Calculated properties

| formula | symmetry | system | method | remark | result |
|---|---|---|---|---|---|
| zinc-blende AlAs | F-43m | W on Al's site, charge +1, 2 unpaired electrons, no free-carrier scattering | PBEsol (partly with r²SCAN force constants) + T-matrix and Boltzmann transport | the same calculation in r2SCAN missed its lab check on dopants that give free carriers; the defect's scattering is probably a little low; leaves out scattering by the defect's spin or reorientation | defect density threshold for 10% suppression of κph at T = 300 K 2.1e+18 per cm³; defect density threshold for 50% suppression of κph at T = 300 K 3.9e+19 per cm³ |
| GaAs | - | Si_As defect, -1 charge state, excluding phonon scattering by free carriers | HSE06 (partly with r²SCAN force constants) + T-matrix and Boltzmann transport | the same calculation in r2SCAN missed its lab check on dopants that give free carriers; the defect's scattering is probably a little low | defect density threshold for 10% suppression of κph at T = 300 K 5.9e+19 per cm³; defect density threshold for 50% suppression of κph at T = 300 K 9.5e+20 per cm³ |
| zinc-blende BP | - | Zr_B defect, +1 charge state, Zr displaced from the lattice site on relaxation, without phonon–carrier scattering | HSE06 (partly with r²SCAN force constants) + T-matrix and Boltzmann transport | the same calculation in r2SCAN missed its lab check on dopants that give free carriers; from a small supercell, whose images affect the defect strongly | defect density threshold for 10% suppression of κph at T = 300 K 8.9e+17 per cm³; defect density threshold for 50% suppression of κph at T = 300 K 1.8e+19 per cm³ |
| 3C-SiC | F-43m, #216 | Ru_C defect, charge-neutral | PBEsol (partly with r²SCAN force constants) + T-matrix and Boltzmann transport | the same calculation in r2SCAN missed its lab check; may not be converged in the phonon mesh; from a small supercell, whose images affect the defect strongly | defect density threshold for 10% suppression of κph at T = 300 K 3.5e+18 per cm³; defect density threshold for 50% suppression of κph at T = 300 K 5.2e+19 per cm³ |
| MgO | Fm-3m | interstitial Cu, charge +1, no free-carrier scattering | r²SCAN + T-matrix and Boltzmann transport | this method missed its lab check on dopants that give free carriers; the defect's scattering is probably a little low; may not be converged in the phonon mesh; rough, as an atom is too loosely held to be harmonic | defect density threshold for 10% suppression of κph at T = 300 K 1.3e+19 per cm³; defect density threshold for 50% suppression of κph at T = 300 K 1.9e+20 per cm³ |
| bixbyite In2O3 | Ia-3, #206 | oxygen monovacancy (V_O), +2 charge state, excluding phonon scattering by free carriers | PBEsol (partly with r²SCAN force constants) + T-matrix and Boltzmann transport | the same calculation in r2SCAN missed its lab check on dopants that give free carriers; the defect's scattering is probably a little low; the change in the bonds probably reaches beyond the atoms calculated; a lower structure may have been missed; this charge state may not be the stable one | defect density threshold for 10% suppression of κph at T = 300 K 7e+19 per cm³ |
| cubic BN | - | O_i defect, q = +1, 1 unpaired spin, without phonon-carrier scattering | HSE06 (partly with r²SCAN force constants) + T-matrix and Boltzmann transport | the same calculation in r2SCAN missed its lab check on dopants that give free carriers; the defect's scattering is probably a little low; leaves out scattering by the defect's spin or reorientation; from a small supercell, whose images affect the defect strongly | defect density threshold for 10% suppression of κph at T = 300 K 7e+18 per cm³; defect density threshold for 50% suppression of κph at T = 300 K 1.2e+20 per cm³ |
| alpha-Al2O3 | R-3c, #167 | Cl_O defect, defects of charge +1, no scattering by free electrons or holes, mean over crystal directions | PBEsol (partly with r²SCAN force constants) + T-matrix and Boltzmann transport | the same calculation in r2SCAN missed its lab check on dopants that give free carriers; the defect's scattering is probably a little low | defect density threshold for 10% suppression of κph at T = 300 K 6.5e+19 per cm³ |
| ZnInGaO4 | R3m, #160 | Hf_Zn defect, ordered structure, charge state +2, phonon-carrier scattering neglected, directionally averaged | HSE06 (partly with r²SCAN force constants) + T-matrix and Boltzmann transport | the same calculation in r2SCAN missed its lab check on dopants that give free carriers; the defect's scattering is probably a little low; the real, disordered material conducts heat much less well | defect density threshold for 10% suppression of κph at T = 300 K 3.2e+19 per cm³; defect density threshold for 50% suppression of κph at T = 300 K 6.4e+20 per cm³ |
| AlN | - | B_N defect, defects of charge -2, no scattering by free electrons or holes, mean over crystal directions | HSE06 (partly with r²SCAN force constants) + T-matrix and Boltzmann transport | the same calculation in r2SCAN missed its lab check on dopants that give free carriers; the defect's scattering is probably a little low; the change in the bonds probably reaches beyond the atoms calculated | defect density threshold for 10% suppression of κph at T = 300 K 9.3e+18 per cm³; defect density threshold for 50% suppression of κph at T = 300 K 1.4e+20 per cm³ |
| wurtzite ZnO | P63mc | Na on Zn's site, charge -1, no free-carrier scattering, averaged over directions | r²SCAN + T-matrix and Boltzmann transport | this method missed its lab check on dopants that give free carriers; the defect's scattering is probably a little low | defect density threshold for 10% suppression of κph at T = 300 K 5e+19 per cm³; defect density threshold for 50% suppression of κph at T = 300 K 6.1e+20 per cm³ |
| wurtzite BeO | P63mc | Zn on Be's site, neutral, averaged over directions | PBEsol (partly with r²SCAN force constants) + T-matrix and Boltzmann transport | the same calculation in r2SCAN missed its lab check | defect density threshold for 10% suppression of κph at T = 300 K 6.8e+18 per cm³; defect density threshold for 50% suppression of κph at T = 300 K 9.2e+19 per cm³ |